amorphous In-Ga-Zn oxide (In:Ga:Zn = 2:3:1), Ga atom (neighbours O at 1.82, 1.84 and 1.87 Å; nearest metal Zn at 3.10 Å; 1.91 Å from the defect) with the most spin in its sphere at an O vacancy (charge +1; the missing O was bonded to 2 In and 2 Ga; nearest metals Ga at 1.9 Å, In at 2.3 Å, Ga at 2.5 Å, In at 2.8 Å and In at 3.6 Å) by HSE06 on r2SCAN geometries (remark: not checked against measurements; a learned potential made the glass; it may ionize in a larger cell; this method's Ga and In couplings were 30 to 70% too small in two measured radicals; the isotropic part lacks core polarization; this form is never the stable one in HSE06) → ⁶⁹Ga isotropic hyperfine coupling constant 1762 MHz, gallium-69 principal hyperfine value of least magnitude 1696 MHz, intermediate-magnitude principal value of the ⁶⁹Ga hyperfine tensor 1697 MHz, ⁶⁹Ga hyperfine principal value (largest in magnitude) 1894 MHz
gaseous BF2I, name: difluoroiodoborane by ωB97M-V without VV10//ωB97X-D3(BJ) (remark: not checked against measurements) → isotropic static electronic polarizability 7.13 Å3
YPd2Si2 in I4/mmm by r2SCAN (remark: not checked against measurements) → electron-phonon coupling constant λ 0.381, a-axis transport EPC constant 0.439, transport EPC constant λ_tr (c axis) 0.382, ω_ln (log-averaged phonon frequency) 16.9 meV
substitutional Cl on the Mo site at the (112)[11̄0] symmetric tilt grain boundary of C11b MoSi₂, with 1.22 solute atoms per square nanometre by LAK + Landauer transport (remark: the same calculation in r2SCAN missed its lab check on pure metals' clean boundaries; may not be converged; sensitive to the cell, as the crystal has few channels) → additional specific resistance due to the solute 6.3 fΩ m², ASR (area-specific resistance) 22.7 fΩ m², mean electron reflection probability 72.5 %, specific Landauer conductance (per unit area) 0.03196 ×10¹⁵ S/m²
an adlayer of atomic Cl on Si-terminated NiSi2(111), 1.15 nm² cell by rev-vdW-DF2 (remark: the surface itself rearranges; may be far too high, as forms that rebuild the surface were set aside) → work function for an areal density of 12.2 adsorbates per nm² 5.50 eV, layer-averaged Bader charge of the adsorbates at a surface density of 12.2 nm⁻² -0.66 e, work function for an areal density of 13.0 adsorbates per nm² 5.49 eV, layer-averaged Bader charge of the adsorbates at a surface density of 13.0 nm⁻² -0.66 e
LiNbO3-type LiTaO₃, Ge_{Li} center by r2SCAN → d_NN(Ge–O) at q = +3 1.88 Å, off-center displacement of Ge (charge state +3) 0.20 Å, d_NN(Ge–O) at q = +1 2.18 Å, off-center displacement of Ge (charge state +1) 0.13 Å
InGaZnO₄ (amorphous, 6.9 surface OH per nm²), W atom (in F4HOW; bonded to 4 F and O, and to 2 O of the surface) of the adsorbed product of the step O-WF5* + H2O → O-WF4(OH)* + HF (earlier: WF6 binds at O-H and loses F as HF), θ = 0.86 nm⁻² by HSE06 ΔSCF on r2SCAN+rVV10 geometries (remark: its lab check passed, but had no case like this; one small patch, and a learned potential made the glass; the surface is metastable, as it has a lower form; its calibration, in a metal, may not carry over; the product may have lower forms; less sure, as electrons probably drifted into a level that the hole pulls down; functionals disagree widely; less sure for a transition metal in a compound) → E_B(W 4f7/2) (adsorbate-free surface E_vac = 0, calibrated to one experimental line) 42.59 eV
atomic C adsorbed on Al/Ni-terminated NiAl(110) by RPBE//rev-vdW-DF2 (remark: the same calculation in rev-vdW-DF2 missed its lab check) → ΔE_form (ref. CH₄(g) and H₂(g)) 2.40 eV
Mg-doped wurtzite ZnO with Mg on 50% of cation sites, (0001) layer biaxially strained by -2%, one Zn₂₄Mg₂₄O₄₈ quasirandom cell, no configurational averaging by PBEsol (remark: not checked against measurements) → thickness-mode electromechanical coupling coefficient kt² 8.1 %
Mn single atom + V_Se(top) in free-standing 1T-HfSe₂ monolayer by RPBE on r2SCAN+rVV10 geometries (remark: the same calculation in r2SCAN+rVV10 missed its lab check) → maximum binding energy over all sites, relative to the free atom (positive = bound) 2.00 eV, transition-state energy for penetration relative to the free atom -0.60 eV, lowest-energy-site energy with respect to an adatom on the pristine monolayer -0.18 eV, transition-state energy of through-layer migration, adatom on the pristine layer as reference 1.21 eV
reaction Rh(Me-amd)* + H* → Rh* + HMe-amd* on Rh(111), HMe-amd: N,N'-dimethylacetamidine, Me-amd: N,N'-dimethylacetamidinate by rev-vdW-DF2 (remark: the saddle is only one stage's, and another may be higher; DFT didn't follow the whole path) → Rh-N bond length in the transition state (breaking bond) 2.03 Å, r(N···H) of the newly forming bond in the transition structure 1.65 Å, ν_imag of the transition state (magnitude, slab frozen) 604 cm⁻¹, Bader charge on the adsorbate in the transition state (net) 0.04 e, zero-point vibrational energy correction to the forward reaction barrier -0.06 eV
the aqueous cleavage of the Si-O bond of Si(OH)3-OH by HF2⁻ with NH4⁺, 3 further explicit waters, etchant at 1 mol/L, its parts already together, associative path by DLPNO-CCSD(T)/CBS//B3LYP-D4 plus ωB97M-V/SMD solvation (remark: this method missed its lab check) → ΔG‡(25 °C, largest rise from reactants or any earlier minimum) 55.9 kJ/mol, base-10 logarithm of the per-bond Eyring rate in s⁻¹ at 25 °C and a pre-associated etchant concentration of 1 mol L⁻¹ 3.0
the reaction HCOOH* → HCO* + OH* on Mo(110) precovered with 1.7 PhEt per nm², 1.75 nm² cell, PhEt: ethylbenzene by RPBE//rev-vdW-DF2 (remark: the search may have missed a lower arrangement of the layer) → transition-state energy relative to the adsorbed reactant 0.33 eV, E_a,rev (from separately adsorbed products) 1.57 eV
N vacancy at the 180° domain wall on (112̄0) in wurtzite AlN, armchair inversion domain boundary, supercell charge +3, wall cross-section 107 Å² per defect, wall advancing without bending by PBEsol on r2SCAN+rVV10 geometries (remark: not checked against measurements; uncorrected for its images' field, which can attract the wall) → migration barrier for the domain-wall step through the defect, easier direction 1.474 eV, activation energy for the domain wall to step through the defect (harder direction) 1.474 eV, largest overall uphill energy for the domain wall to get past the defect, easier of the two directions 2.242 eV, largest overall uphill energy for the domain wall to get past the defect, harder of the two directions 2.487 eV
diamond cubic Si in Fd-3m, Ga on Si's site next to a vacancy of Si, charge 0, spin 1/2, about Cs symmetry, nucleus: Si with 4 Si at 2.36 Å, 5.91 Å from the atom with the most spin, mean of 2 alike by PBEsol on HSE06 geometries → Voronoi spin population of the atom 0.016 electrons
amorphous HfF₄ (a-HfF₄), reaction Hf* + 4 F* + 2 C2H6(g) → Hf vacancy + HfF2(C2H5)2(g) + 2 HF(g) at a top Hf atom (originally bonded to 6 F), lateral cell area of 1.39 nm² by HSE06-D3(BJ)//r2SCAN+rVV10 (remark: r2SCAN+rVV10 missed its lab check on which materials etch; one site of one small amorphous model) → overall ΔE per removed atom 7.35 eV
SiBr₃I_ad → SiBr₃_ad + I_ad on TiSi₂(021) (C49 phase, Si termination, axes b > c > a) by rev-vdW-DF2 (remark: not checked against measurements) → ΔE_r (each adsorbed species calculated separately) -1.40 eV
CdTe in F-43m, Frank partial of interstitial type, Burgers vector 1/3⟨111⟩, line along ⟨110⟩, fault plane (111), lowest core structure found, dipole array with cores 24 Å apart by r2SCAN (remark: not checked against measurements) → smallest bond angle in the tellurium-core dislocation structure 78 degrees, max. bond angle, Te dislocation core 152 degrees, minimum Voronoi atomic volume deviation from the bulk value in the Te dislocation core -8.3 %, max[(V_Voronoi − V_bulk)/V_bulk] over atoms at the Te core 20.8 %
CuAl2 in I4/mcm, dissolved Ir, rich limits set by the pure elements or spontaneous vacancies, ignoring other compounds by PBEsol on r2SCAN geometries (remark: the same calculation in r2SCAN missed its lab check; this route is in doubt) → equilibrium E_a for Al-vacancy-assisted diffusion from the ground-state site, Cu-rich 3.02 eV, activation energy for Al-vacancy-mediated diffusion at equilibrium under Al-rich conditions, referenced to the most stable site 4.07 eV
amorphous oxide of Ga and Zn in the atomic ratio 1:5, Zn atom (bonded to 4 O; 3.61 Å from the defect) at interstitial H (charge -1; as H on metal; nearest metals Zn at 1.7 Å, Zn at 1.8 Å, Zn at 2.6 Å, Zn at 3.3 Å and Zn at 3.3 Å) by LAK on r2SCAN geometries (remark: such values missed their lab check; a learned potential made the glass; usually not the lowest form at this charge) → nuclear quadrupole coupling constant C_Q of ⁶⁷Zn 27.5 MHz
4H-SiC, V_{Si}-As_{Si} associate, 4H polytype, charge -2, spin 1/2, on the quasi-cubic site of Si and the quasi-cubic site of Si, about C1 symmetry, nucleus: C with 4 Si at 1.88 to 1.90 Å, 2.91 Å from the atom with the most spin by PBEsol on HSE06 geometries → carbon-13 contact hyperfine coupling 11.7 MHz, dipolar part of the ¹³C hyperfine interaction, (A∥ − A_iso)/2 5.94 MHz, Voronoi spin population of the atom 0.052 electrons
gas-phase reaction NbF4(SH) → NbF4 + SH by r2SCAN-D4//PBE0-D3(BJ) (remark: not checked against measurements) → bond dissociation energy at 298 K (as an enthalpy) 288.2 kJ/mol
hafnium zirconium oxide HfZrO₄ in P2₁, In_{Zr} center, alloy with ordered site occupancies, growth conditions best suited to forming the defect, μ_In − μ_In(elemental) = -2.98 eV, μ_Zr − μ_Zr(elemental) = -9.04 eV by r2SCAN with HSE06 band edges (remark: not checked against measurements) → defect formation energy of the +1 charge state for E_F at the valence band edge 1.22 eV, defect formation energy of the -1 charge state for E_F at the valence band edge 2.78 eV, formation energy ΔE_f with the Fermi level at the center of the bandgap -0.08 eV
SiHCl₂ on Co/Si-terminated CoSi(100) by r2SCAN+rVV10//rev-vdW-DF2 (remark: the same calculation in rev-vdW-DF2 missed its lab check; the slab's lower magnetic state isn't used) → reaction energy to form it from the gases HCl, SiH₄ and H₂ -3.41 eV